Simulation summary

formula  space group  system  functional  volume [Å^3/atom]
ZnIn2SiP4  Pc  -  r²SCAN+rVV10  21.9
hexagonal NaTi2TaN4  P6_3/mmc  without spin polarization  r²SCAN  10.7
hexagonal Ba2Cu  P6_3/mmc  -  r²SCAN+rVV10  45.1
monoclinic La6N5F  C2/m  -  r²SCAN  18.4